Calculations on W4V3Mn8MgO24 (R3) with r2SCAN+U yield a shear modulus μ of 74 GPa and a modulus of elasticity of 196 GPa.